SrHF (F-43m), (001) plane strained biaxially by -0.75% by PBE → strain-induced change in total energy 0.597 meV atom⁻¹, mean in-plane stress σ_∥ (positive = tensile) -0.766 GPa
CdMg5Te6 (C2), uniaxial strain ε = +1% along [010] by PET-MAD-S 1.6 (machine-learned potential) → strain-induced change in total energy 0.577 meV atom⁻¹, tension-positive uniaxial stress 0.644 GPa
ordered Mg0.5Zn0.5O (Pmc2_1), uniaxial strain ε = +0.8% along [100] by PET-MAD-S 1.6 (machine-learned potential) → strain-induced change in total energy 0.288 meV atom⁻¹, tension-positive uniaxial stress 0.984 GPa
YBiSbO4Br (I4/mmm), (001) plane strained biaxially by +1.5% by PET-OMat-S (machine-learned potential) → strain-induced change in total energy 5.270 meV atom⁻¹, mean in-plane stress σ_∥ (positive = tensile) 3.193 GPa
ordered GaP0.5As0.25Sb0.25 (I-4), (110)-plane biaxial strain: +1.6%, cell clamped out of plane by GFN1-xTB (tight binding) → strain-induced change in total energy 5.573 meV atom⁻¹, mean in-plane stress σ_∥ (positive = tensile) 2.212 GPa
MgCu2Se2 (P-4m2), +0.5% uniaxial strain along [100] by PBE+D3(BJ) → strain-induced change in total energy 0.127 meV atom⁻¹, tension-positive uniaxial stress 0.400 GPa
tsumoite (BiTe), (0001) plane strained biaxially by +1.6% by GFN1-xTB (tight binding) → strain-induced change in total energy 2.456 meV atom⁻¹, mean in-plane stress σ_∥ (positive = tensile) 0.785 GPa
W2Mo (P-3m1), (0001) plane strained biaxially by -0.75% by EAM (force field) → strain-induced change in total energy 2.919 meV atom⁻¹, mean in-plane stress σ_∥ (positive = tensile) -3.948 GPa
CoAg2Cu2 (R3m), (0001)-plane biaxial strain: +1.5%, cell clamped out of plane by MACE-MPA-0 (machine-learned potential) → strain-induced change in total energy 5.624 meV atom⁻¹, mean in-plane stress σ_∥ (positive = tensile) 3.961 GPa
ordered PtS0.5Se1.5 (P3m1), uniaxial strain ε = -1.2% along [11-20] by PBE+D3(BJ) → strain-induced change in total energy 1.178 meV atom⁻¹, tension-positive uniaxial stress -1.653 GPa
NaKNiF4 (I4mm), (001) plane strained biaxially by -2.4% by MACE-MPA-0 (machine-learned potential) → strain-induced change in total energy 5.136 meV atom⁻¹, mean in-plane stress σ_∥ (positive = tensile) -2.456 GPa
Ti3Cu2Al (Pmmn), uniaxial strain ε = +2.4% along [010] by EAM (force field) (remark: doubtful: it relaxed to a cell whose proportions differ from the given one's by over 8%) → strain-induced change in total energy 0.756 meV atom⁻¹, tension-positive uniaxial stress 0.589 GPa
ScGa3N4 (Pm-3m), +0.5% biaxial strain in the (110) plane by GFN1-xTB (tight binding) → strain-induced change in total energy 0.380 meV atom⁻¹, mean in-plane stress σ_∥ (positive = tensile) 1.247 GPa
ordered Ge0.1Si0.9 (I-4), (001) plane strained biaxially by -2.4% by GFN1-xTB (tight binding) → strain-induced change in total energy 10.83 meV atom⁻¹, mean in-plane stress σ_∥ (positive = tensile) -3.365 GPa
HgZn2Sn3P6 (P-4m2), (110)-plane biaxial strain: +2%, cell clamped out of plane by PBE → strain-induced change in total energy 7.705 meV atom⁻¹, mean in-plane stress σ_∥ (positive = tensile) 2.532 GPa
ordered CdTe0.75Se0.25 (P-43m), (111) plane strained biaxially by -3% by Stillinger-Weber (force field) → strain-induced change in total energy 16.62 meV atom⁻¹, mean in-plane stress σ_∥ (positive = tensile) -2.810 GPa
MgHfTa2O8 (C2), uniaxial strain ε = +0.5% along [001] by PBE → strain-induced change in total energy 0.266 meV atom⁻¹, tension-positive uniaxial stress 1.593 GPa
tetragonal PbTiO3, uniaxial strain ε = +1.6% along [110] by PET-OMat-S (machine-learned potential) (remark: doubtful: it relaxed to a cell whose proportions differ from the given one's by over 8%) → strain-induced change in total energy 1.781 meV atom⁻¹, tension-positive uniaxial stress 2.655 GPa
wurtzite CdSe (P6_3mc), (0001) plane strained biaxially by +1.2% by bond-order (force field) → strain-induced change in total energy 2.125 meV atom⁻¹, mean in-plane stress σ_∥ (positive = tensile) 1.048 GPa
BaTiO3 (C222_1), (001)-plane biaxial strain: +2.4%, cell clamped out of plane by PET-OMAD-S+D3(BJ) (machine-learned potential) → strain-induced change in total energy 13.64 meV atom⁻¹, mean in-plane stress σ_∥ (positive = tensile) 6.675 GPa
TiMo3CN3 (P3m1), (0001) plane strained biaxially by +0.8% by PET-OMAD-S (machine-learned potential) → strain-induced change in total energy 2.276 meV atom⁻¹, mean in-plane stress σ_∥ (positive = tensile) 4.593 GPa
3R-CuInO2, (11-20) plane strained biaxially by -1.6% by PBEsol+D3 → strain-induced change in total energy 5.723 meV atom⁻¹, mean in-plane stress σ_∥ (positive = tensile) -4.228 GPa
HgZn5S4Se2 (Cm), (001)-plane biaxial strain: +1.5%, cell clamped out of plane by Stillinger-Weber (force field) → strain-induced change in total energy 5.313 meV atom⁻¹, mean in-plane stress σ_∥ (positive = tensile) 2.552 GPa
CaMg2As2 (P-3m1), +0.8% biaxial strain in the (0001) plane by PBEsol → strain-induced change in total energy 1.097 meV atom⁻¹, mean in-plane stress σ_∥ (positive = tensile) 0.977 GPa
Ga3PAs2 (P6_3mc), (10-10) plane strained biaxially by -0.8% by PET-MAD-S 1.6 (machine-learned potential) → strain-induced change in total energy 1.215 meV atom⁻¹, mean in-plane stress σ_∥ (positive = tensile) -1.178 GPa
LaYO3 (P3m1), (10-10) plane strained biaxially by -1% by PBEsol → strain-induced change in total energy 1.096 meV atom⁻¹, mean in-plane stress σ_∥ (positive = tensile) -1.090 GPa
NiCu (P-6m2), (0001) plane strained biaxially by -2% by PET-OMat-S (machine-learned potential) → strain-induced change in total energy 11.20 meV atom⁻¹, mean in-plane stress σ_∥ (positive = tensile) -8.372 GPa
BiSbSe3, two-dimensional crystal, uniaxial strain ε_xx = -1%, x ∥ shortest lattice vector by PET-OMAD-S (machine-learned potential) → strain-induced change in total energy 0.400 meV atom⁻¹, uniaxial membrane stress (negative in compression) -0.468 N/m
CdHgAsI (R3m), (0001)-plane biaxial strain: -3%, cell clamped out of plane by PBE → strain-induced change in total energy 18.14 meV atom⁻¹, mean in-plane stress σ_∥ (positive = tensile) -2.800 GPa
ordered TiPtSi0.5Ge0.5 (P-4m2), uniaxial strain ε = -3.6% along [100] by PBEsol → strain-induced change in total energy 12.71 meV atom⁻¹, tension-positive uniaxial stress -6.372 GPa
BiSbSe2Te, two-dimensional crystal, uniaxial strain ε_xx = +4%, x ∥ shortest lattice vector by r2SCAN+D3(BJ) → strain-induced change in total energy 8.509 meV atom⁻¹, uniaxial membrane stress (negative in compression) 2.230 N/m
HfS2, sheet, +2% uniaxial strain along a shortest lattice vector by RPBE → strain-induced change in total energy 3.072 meV atom⁻¹, uniaxial membrane stress (negative in compression) 1.424 N/m